With PET-OMat-S (machine-learned potential), we obtain for CaLuTeSe (R3m, rhombohedral) a single-crystal elastic constant C44 of 44.04 GPa, a VRH Poisson's ratio of 0.262, a polycrystalline P-wave velocity of 3.792 km/s, a transverse wave speed c$_{T}$ in a polycrystalline solid of 2.153 km/s and a Debye temperature from elastic constants of 238.1 K.
With BEEF-vdW, we obtain for SrAu$_{2}$Al$_{3}$ (P6/mmm, hexagonal) a formation energy per atom of -0.49 eV/atom.
Calculations on Al$_{3}$B$_{2}$As$_{5}$ (R3m, rhombohedral) ((10$\bar{1}$0) biaxial strain, ε = -2.4%) with r2SCAN yield a lowest zone-centre optic mode frequency (negative when imaginary) of 51.35 1/cm.
With r2SCAN, we obtain for calcium indate (CaIn$_{2}$O$_{4}$) (Cmcm, orthorhombic) (at the lattice parameters of CaSc$_{2}$O$_{4}$) an average nearest-neighbor distance of 2.132 Å and a mean In-site bond distance (CN = 6) of 2.161 Å.
Calculations on rhombohedral graphite (carbon) (R$\bar{3}$m, rhombohedral) with r²SCAN+rVV10 (remark: doubtful: the k-mesh, or the interpolation on it, may be too coarse; without LO-TO splitting) yield an ω$_{max}$(Γ) of 1594 1/cm. In the lab, C (diamond, Fd-3m) shows a highest zone-centre phonon of 1332 cm⁻¹ (single crystal, T2g, Raman).
With LDA, we obtain for HfSnS$_{2}$Te$_{2}$ (P3m1, trigonal) a formation energy per atom of -0.59 eV/atom.
Calculations on brookite titanium dioxide with LDA yield a calculated band gap of 2.21 eV. Measurements on it find a band gap of 3.0 eV (brookite).
With PBEsol, we obtain for Sc$_{2}$InGaN$_{4}$ (P2/m, monoclinic) a mean Ga-site bond distance (CN = 6) of 2.209 Å.